Calculated properties

DFT (r2SCAN) run on RbAlW2O8 [P-1] finished: calculated band gap = 4.49 eV
hybrid DFT (HSE06) run on BaMg2P2 [I4/mmm] finished: calculated band gap = 1.28 eV
DFT (r2SCAN) run on La5CAs3 [P63/mcm], no spin finished: calculated band gap = 0.00 eV
GW (G₀W₀@HSE06) run on Ag2Sn2Te3 [R-3m], start: HSE06 finished: calculated band gap = 0.78 eV
DFT (PBE) run on Sc4Be5Si3 [Pmm2] finished: calculated band gap = 0.00 eV
DFT (PBE) run on orthorhombic EuMnO3 finished: calculated band gap = 0.00 eV
hybrid DFT (HSE06) run on CsTiBO4 [P63mc] finished: calculated band gap = 5.62 eV
LAK run on NaBeP [F-43m] finished: calculated band gap = 2.51 eV
r2SCAN+U+rVV10 run on KCrPO4 [Fdd2] finished: calculated band gap = 2.12 eV
hybrid DFT (HSE06) run on SrHfN2 [P4/nmm] finished: calculated band gap = 2.60 eV
hybrid DFT (HSE06) run on Mn(CN)2 [P42nm] finished: calculated band gap = 5.20 eV
r2SCAN+U run on NaBaMn2O6 [P63/mmc] finished: calculated band gap = 0.07 eV
DFT (r2SCAN) run on Sr3N2Te [Pnma] finished: calculated band gap = 0.29 eV
HSE06+D3 run on FrLu2BiSe6 [Cm] finished: calculated band gap = 1.93 eV
hybrid DFT (HSE06) run on K2HgSiTe4 [I-42m] finished: calculated band gap = 1.56 eV
DFT (r2SCAN) run on AlAsO4 [Cmcm] finished: calculated band gap = 3.85 eV
r2SCANh run on Cs2TiGe3O9 [P63/m] finished: calculated band gap = 4.64 eV
r2SCAN+rVV10 run on RbSm(CO3)2 [C2/c] (remark: 4f levels left out) finished: calculated band gap = 4.87 eV
hybrid DFT (HSE06) run on Sr4Pt5Sn3 [Amm2] finished: calculated band gap = 0.00 eV
DFT (r2SCAN) run on Sr12Ni2Sn3 [I4/mmm] finished: calculated band gap = 0.00 eV
DFT (r2SCAN) run on YGeNbO6 [P312] finished: calculated band gap = 3.48 eV
DFT (r2SCAN) run on URh2Ge2 [P4/nmm] finished: calculated band gap = 0.00 eV [experiment: URh2Ge2 (phase not stated): band gap = 0 eV (a metal, no gap)]
hybrid DFT (HSE06) run on CuGaBr4 [I-4] finished: calculated band gap = 3.38 eV
r2SCAN+U run on Fr2KMnO4 [P21/m] finished: calculated band gap = 2.39 eV